Calculated properties

Crystal & Space group & System & Functional & Remark & Result \\
\hline
ZrNbCN & P4/mmm, #123 & - & WC & - & density of states within about 0.4 eV of the Fermi level 0.376 states/eV per atom \\
Si$_{4}$GeC$_{3}$ & P$\bar{4}$3m, #215 & - & TPSS & doubtful & density of states within about 0.4 eV of the Fermi level 0.111 states/eV per atom \\
Ga4C & R-3m & - & PBEsol & - & density of states within about 0.4 eV of the Fermi level 0.302 states/eV per atom \\
dhcp Al & P63/mmc & neutral H interstitial, 48-atom cell & r2SCAN+D4 & - & density of states within about 0.4 eV of the Fermi level 0.326 states/eV per atom \\
CoNi$_{4}$Si$_{10}$ & C2/m, #12 & - & PBE & - & density of states within about 0.4 eV of the Fermi level 0.236 states/eV per atom \\
Cd$_{3}$SSe$_{2}$ & P$\bar{3}$m1, #164 & - & LDA & doubtful: the average over energy may be far from the value at the Fermi level itself, and can even change the other way & density of states within about 0.4 eV of the Fermi level 0.285 states/eV per atom \\
ZrNi$_{2}$ & Fd$\bar{3}$m, #227 & - & LAK & - & density of states within about 0.4 eV of the Fermi level 0.866 states/eV per atom \\
Co$_{3}$NiFe$_{4}$ & Im$\bar{3}$m, #229 & - & r2SCAN & - & density of states within about 0.4 eV of the Fermi level 0.658 states/eV per atom; spin polarisation near the Fermi level -60.52 %; largest spin moment on one atom 3.112 μB \\
CuPdSn$_{8}$ & C222, #21 & - & SCAN & - & density of states within about 0.4 eV of the Fermi level 0.383 states/eV per atom \\
bcc sodium & - & - & SCAN & - & density of states within about 0.4 eV of the Fermi level 0.465 states/eV per atom \\
CoCuAl$_{2}$ & P4/mmm, #123 & neutral Cu on the Co site (Cu$_{\mathrm{Co}}$), calculated in a cell of 32 atoms & PBEsol & - & density of states within about 0.4 eV of the Fermi level 0.387 states/eV per atom; largest spin moment on one atom 0.003 μB \\
Ta$_{3}$W$_{4}$ & R3, #146 & - & r2SCAN & - & density of states within about 0.4 eV of the Fermi level 0.581 states/eV per atom \\